Calculated properties

crystal  system  functional  remark  Fermi level above the conduction band edge (undoped host with as many electrons in rigid bands) [eV]  density of states at the Fermi level (undoped host with as many electrons in rigid bands) [per eV per cm³]
bulk SiGe (F-43m) in which P substitutes for 6.25% of the Ge (N_P = 1.5×10²¹ cm⁻³)  ordered alloy, periodic array of neutral dopants, at the undoped r2SCAN lattice, no spin-orbit coupling  r2SCAN  not checked against measurements  0.359  6.9e+21